We ran HSE06 hybrid DFT on Mg₂NiTa₂O₈(001) surface (C2/c, #15) (terminated by O over 2 O, from the bulk band edges) and found that its ionization energy is 7.87 eV.

When MgCdZn₂Se₄(001) surface (I4̄2m, #121) (terminated by half a layer of Zn over 2 Se, from the bulk band edges) is calculated with r²SCAN+rVV10, the ionization energy is 5.94 eV.

We ran r²SCAN+rVV10 on β-K2SO4-type rubidium zinc bromide(010) surface (terminated by Br over Rb₂ZnBr₂, from the bulk band edges) and found that its ionization energy is 6.89 eV.

We ran HSE06 hybrid DFT on the (10-2) surface of Ge3SeS2 (P21/m) (ending in Ge over GeS, from the bulk band edges) and found that its ionization energy is 4.63 eV.

When Cu₂GaBSe₄(101) surface (I4̄, #82) (terminated by Cu over Se, from the bulk band edges) is calculated with r2SCAN meta-GGA, the ionization energy is 5.00 eV.

We ran r2SCAN meta-GGA on cubic barium zirconium oxide(210) surface (Pm3̄m, #221) (terminated by ZrO₂ over BaO, from the bulk band edges) and found that its ionization energy is 5.40 eV.

We ran r²SCAN+rVV10 on Ba₃Al₂Se₆(010) surface (C2/c, #15) (terminated by Ba over 2 Se, from the bulk band edges) and found that its ionization energy is 4.00 eV.

When AgMg₂GaS₄(101) surface (I4̄2m, #121) (terminated by half a layer of Ag over S, from the bulk band edges) is calculated with HSE06 hybrid DFT, the ionization energy is 6.64 eV.

We ran r2SCAN meta-GGA on the (10-14) surface of SrHf4(AsO4)6 (R-3) (ending in O over Hf2O2, from the bulk band edges) and found that its ionization energy is 7.89 eV.

When the (10-1) surface of Bi3AuO6 (P2/m) (ending in half a plane of Bi over 2 O, from the bulk band edges) is calculated with HSE06 hybrid DFT, the ionization energy is 5.88 eV.

When the (100) surface of Cu2ZnSiTe2Se2 (C2) (ending in half a plane of Cu over Te, from the bulk band edges) is calculated with HSE06 hybrid DFT, the ionization energy is 4.96 eV.

We ran HSE06 hybrid DFT on the (331) surface of vacancy-ordered double perovskite Cs2TeCl6 (Fm-3m) (ending in 2 Cl (out of CsCl3) over CsCl (out of CsCl3) and Te, from the bulk band edges) and found that its ionization energy is 6.86 eV.

We ran HSE06 hybrid DFT on MnGa₂F₆(010) surface (C2/c, #15) (terminated by 2 F over 2 F and 2 Ga, from the bulk band edges) and found that its ionization energy is 7.95 eV.

When SrMoSiO₅(110) surface (C2/c, #15) (terminated by Sr over O, from the bulk band edges) is calculated with r²SCAN+U, the ionization energy is 1.91 eV.

We ran HSE06 hybrid DFT on the (001) surface of Na2PdF4 (P21/c) (ending in F over Na, from the bulk band edges) and found that its ionization energy is 6.42 eV.

When MgCdO₂(101̄7) surface (R3̄m, #166) (terminated by half a layer of O over Cd, from the bulk band edges) is calculated with r2SCAN meta-GGA, the ionization energy is 5.64 eV.

When Pb₉O₄Br₁₀(100) surface (P4/n, #85) (terminated by Pb over 2 Br, from the bulk band edges) is calculated with HSE06 hybrid DFT, the ionization energy is 6.42 eV.

When CuIn₃P₂S₂(114) surface (P4̄m2, #115) (terminated by CuIn₃P₂S₂ over CuIn₃P₂S₂, from the bulk band edges) is calculated with HSE06 hybrid DFT, the ionization energy is 5.46 eV.

We ran HSE06 hybrid DFT on the (100) surface of ZnMo2O4 (Fd-3m) (ending in Zn over Mo2O4, from the bulk band edges) and found that its ionization energy is 4.76 eV.

When Ag₃FeF₈(010) surface (P1, #1) (terminated by F over F and 2 Ag, from the bulk band edges) is calculated with HSE06 hybrid DFT, the ionization energy is 7.18 eV.

We ran r²SCAN+U on the (10-10) surface of BaSrMn2O6 (P63/mmc) (ending in half a plane of Ba2O2 over 2 O, from the bulk band edges) and found that its ionization energy is 4.51 eV.

We ran r2SCAN meta-GGA on Cu₂HgSiSe₄(101) surface (I4̄2m, #121) (terminated by half a layer of Hg over Se, from the bulk band edges) and found that its ionization energy is 4.81 eV.

We ran r2SCAN meta-GGA on the (101) surface of Zr3TiO8 (I-42m) (ending in O over Zr, from the bulk band edges) and found that its ionization energy is 6.64 eV.

When BaAl₄S₇(110) surface (Pmn2₁, #31) (terminated by S over Ba, from the bulk band edges) is calculated with HSE06 hybrid DFT, the ionization energy is 6.74 eV.